| Compound | System | Functional | Remark | Result |
|---|---|---|---|---|
| monoclinic zirconium dioxide | S atom occupying an O lattice site (SO), 3-coordinate O site, mean O–Zr bond length 2.09 Å, spin-only moments 0 μB (charge +6) and 1 μB (charge +5), charge +5 in a higher-lying local minimum | HSE | it has rearranged away from the named sites; one charge is never the lowest (negative U); an unsure charge correction; such energies were too low in their lab check | Franck-Condon photoionization energy for electron release from charge +5 2.18 eV |
| gaseous SiCl2(NMe3) | name: dichloro(trimethylamine)silicon | ωB97M-V without VV10//ωB97X-D3(BJ) | not checked against measurements | rotationally averaged electronic polarisability in the static limit 15.9 Å3 |